Calculated properties

When Se vacancy in Cu2GaAlSe2S2 in C2 is calculated with HSE06, the (+2/0) thermodynamic transition level above the valence band edge is 0.34 eV, the (+2/0) thermodynamic transition level below the conduction band edge is 1.83 eV, the (0/-1) thermodynamic transition level above the valence band edge is 1.61 eV, the (0/-1) thermodynamic transition level below the conduction band edge is 0.56 eV, the (-1/-2) thermodynamic transition level above the valence band edge is 1.83 eV and the (-1/-2) thermodynamic transition level below the conduction band edge is 0.34 eV.

When a configurationally random alloy of LaTi$_x$Sc$_{1-x}$O$_3$ (x = 0.5) in Pnma, no. 62 is calculated with r2SCAN+U, the V/N is 13.0 Å³ per atom.